DFT results

At the HSE06 level, Tl2BeSnTe4 in I-42m shows a calculated Eg (direct) of 0.95 eV.
According to HSE06, CdGaSbS in Pmn21 has a calculated Eg (direct) of 1.00 eV.
According to HSE06, Sb₄Te₃S₃ in R3m has a calculated Eg (direct) of 0.49 eV.
At the HSE06 level, Ba2SrUO6 in Fm-3m shows a calculated Eg (direct) of 4.23 eV.
According to HSE06, forsterite (Mg₂SiO₄) in Pnma has a calculated Eg (direct) of 6.70 eV, a density of 3.23 g cm⁻³ and a ΔE vs. competing phases of -31 meV per atom. In the lab, it shows an optical gap of 7.5 eV (forsterite, single crystal, onset of absorption, possibly excitonic, band gap may be higher, optical transmission) and a density of 3.22 g/cm³ (olivine).
According to HSEsol, Ag₅SbS₄ in Cc has a calculated Eg (direct) of 1.54 eV, a density of 6.40 g cm⁻³ and a ΔE vs. competing phases of 3 meV per atom. When Ag5SbS4 (stephanite, Cmc21) is measured, the band gap is 1.6 eV and the density is 6.25 g/cm³ (specific gravity).
According to HSE06, IrSbS in Pca2₁ has a calculated Eg (direct) of 2.31 eV.
At the HSE06 level, Ba₃Si₄P₆ in P2₁/m shows a calculated Eg (direct) of 1.08 eV.
At the HSE06 level, SiTe in R3m shows a calculated Eg (direct) of 0.37 eV.
At the HSE06 level, BiOS in I4/mmm shows a calculated Eg (direct) of 1.77 eV.
According to HSE06+D3, ZrGeO3 in R-3 has a calculated Eg (direct) of 3.69 eV, a density of 4.66 g cm⁻³ and a ΔE vs. competing phases of 309 meV per atom.
According to HSE06, AgGaTeSe in Cc has a calculated Eg (direct) of 1.25 eV, a calculated SOC-corrected band gap of 1.12 eV, a density of 5.71 g cm⁻³ and a ΔE vs. competing phases of 11 meV per atom.
According to HSE06+D3, SmAlH6 in R-3m (remark: 4f levels left out) has a calculated Eg (direct) of 3.78 eV.
According to r2SCAN+rVV10, Ge₂SiAs₃ in C2/m has a calculated Eg (direct) of 1.06 eV.
According to r2SCANh, NaInSn₂ in P2₁2₁2₁ has a calculated Eg (direct) of 0.95 eV, a density of 5.25 g cm⁻³ and a ΔE vs. competing phases of 1 meV per atom.
According to HSE06, α-Rh₂O₃ has a calculated Eg (direct) of 2.71 eV. As measured, Rh2O3 (III, Pbca) has a band gap of 1.2 eV.
According to HSE06, Cu2BeGeS4 in I-4 has a calculated Eg (direct) of 2.46 eV, a calculated SOC-corrected band gap of 2.35 eV, a density of 4.03 g cm⁻³ and a ΔE vs. competing phases of -13 meV per atom.
According to r²SCAN, half-Heusler NbCoSn has a calculated Eg (direct) of 1.54 eV.
According to HSE06, Li2HfP2 in P-3m1 has a calculated Eg (direct) of 1.36 eV and a calculated SOC-corrected band gap of 0.06 eV.
According to HSE06, LaAgOSe in P4/nmm has a calculated Eg (direct) of 2.18 eV.
According to HSE06+D3, Nd₃GaO₆ in Cmc2₁ (remark: 4f levels left out) has a calculated Eg (direct) of 5.59 eV.
According to HSE06, MgCd₂Te₃ in Cmc2₁ has a calculated Eg (direct) of 2.13 eV.
According to HSE06, Sn₂As₂Te₅ in P3̄m1 has a calculated Eg (direct) of 0.30 eV.
At the HSE06 level, Gd3AlO6 in Cmc21 shows a calculated Eg (direct) of 5.91 eV and a calculated SOC-corrected band gap of 5.82 eV.